Computed values

We ran revPBE+D3(BJ) on a two-dimensional structure of Zn2PI (R3m, #160) (4 monolayers) (remark: doubtful) and found that its conduction band minimum below the vacuum level is 2.85 eV.

When SnSi4CGe4 (Cm, #8) is calculated with vdW-DF-cx, the density of states N(E) averaged over approximately EF ± 0.4 eV is 0.110 states/eV per atom.